Simulation summary

PBEsol run on Cu2FeAlO4 (P-3m1), (11-20) surface, 5.6 Å film (remark: doubtful) finished: electron affinity = 4.51 eV
PBEsol run on trigonal Cd6SSe5(10-10) slab (P31m), film thickness 12.8 Å finished: electron affinity = 4.48 eV
r2SCAN run on monoclinic Mg2Zn3SSe4(010) slab (Cm), film thickness 4.0 Å finished: electron affinity = 3.04 eV
TM run on rhombohedral KTaO3(11-20) slab (R-3), film thickness 10.9 Å finished: electron affinity = 1.96 eV
HISS run on tetragonal BaSrCa2Sb2O(100) slab (I4mm), film thickness 9.6 Å finished: electron affinity = 2.09 eV
MS-B86bl run on orthorhombic KSrBr3(110) slab (Cmcm), film thickness 12.6 Å finished: electron affinity = 1.73 eV
r²SCAN+SOC run on orthorhombic CdTe(100) slab (Pmmn), film thickness 11.5 Å finished: electron affinity = 3.90 eV; vs observed: CdTe (F-43m): electron affinity 4.4 eV (approximate value)
LDA run on Cu2SiSe3 (Imm2), (100) surface, 11.7 Å film finished: electron affinity = 4.73 eV
HSEsol run on monoclinic CaLaCuTe3(110) slab (P21/m), film thickness 7.7 Å finished: electron affinity = 3.03 eV
rVV10 run on rhombohedral YBr3 (R-3), 2D sheet, 1-layer slab finished: electron affinity = 3.63 eV
r²SCAN+D3(BJ) run on trigonal RhTeBr (P3m1), 2D sheet, 2-layer (remark: doubtful) finished: electron affinity = 3.96 eV
HSE06 run on orthorhombic WMoSeTe3 (Pmn21), 2D sheet, 2-layer (remark: doubtful) finished: electron affinity = 4.11 eV
HSE06 run on orthorhombic Cd4HgSSe4(100) slab (Imm2), film thickness 8.6 Å finished: electron affinity = 4.23 eV
r2SCAN run on Y2NiF8 (C2/m), (110) surface, 11.0 Å film finished: electron affinity = 2.33 eV
BLYP+D3 run on trigonal LaCu2InO4(11-20) slab (P-3m1), film thickness 9.0 Å finished: electron affinity = 3.21 eV
r²SCAN+SOC run on orthorhombic Y2PtSi(010) slab (Amm2), film thickness 4.0 Å finished: electron affinity = 2.03 eV